Computed values

elementary step Mo(CH2CHCH2)(CO)2* + * → Mo(CH2CHCH2)(CO)* + CO* on Mo(111) | rev-vdW-DF2 | breaking Mo-C bond distance at the TS: 2.76 angstrom | imaginary frequency of the transition state (magnitude, rigid slab): 55 cm^-1 | net Bader charge of the adsorbate at the transition state: -2.25 e | E_ZPE(TS) − E_ZPE(IS): -0.01 eV